Calculated properties

Q: What does r²SCAN+rVV10//rev-vdW-DF2 give for Al(C₂H₅)₂* + TaI₅* -> Al(C₂H₅)₂I* + TaI₄* on Al-terminated Al₃Ta (110) (remark: this method puts whole depositions too far uphill)?
A: The reaction energy (each species adsorbed separately) is -1.62 eV.

Q: What does RPBE//r²SCAN+rVV10 give for the reaction C5H5* → C5H4* + H* (ligand's decomposition on a metal; following CpH → C5H5* + H) on clean (0001) surface of Ru (1.01 nm² slab cell) (remark: not checked against measurements)?
A: The reaction energy is 0.40 eV.

Task: estimate the r²SCAN+rVV10//rev-vdW-DF2 result for the reaction MoOCl4* → MoCl4* + O* on Mo/N-terminated β-Mo2N(001) (remark: this method puts whole depositions too far uphill; may include the slab's own magnetism).
Answer: reaction energy (each species adsorbed separately) -0.52 eV

Q: What does optB88-vdW//r²SCAN+rVV10 give for the reaction O-H* + Ru(chd)(CO)3 → O-Ru(CO)3(chd·H)* (Ru(chd)(CO)3 = tricarbonyl(1,3-cyclohexadiene)ruthenium) on TiN(111) with θ(O) = 1 at the next N sites and θ(H) = 1/3 on top of the O (lateral cell area: 0.93 nm²) (remark: not checked against measurements)?
A: The reaction energy (from the separated reactants to the adsorbed products) is -0.81 eV.